We ran HISS+SOC on Nb₂Ta (Cmmm) and found that its computed band gap E_g is 0.0 eV.
When CuAlSeTe (I212121) is calculated with r²SCAN, the crystallographic density D_x is 5.044 g/cc, the average nearest-neighbour interatomic distance is 2.474 Å, the cell parameter a is 5.830 Å, the lattice parameter b is 5.835 Å, the unit-cell parameter c is 11.50 Å and the average bond length from Se to its 4 closest atoms is 2.449 Å.